[HSE06] CdInSbSe (R3m): calculated band gap = 0.4 eV
[r2SCAN] Ca2Ir2P (C2/c): states at Fermi level with spin-orbit coupling = 0.30 per eV per atom, cohesive energy with spin-orbit coupling = 4.90 eV/atom